First-principles data

BiAsN2F2, sheet by PBE+D3(BJ) → E_vac − E_CBM 3.5 eV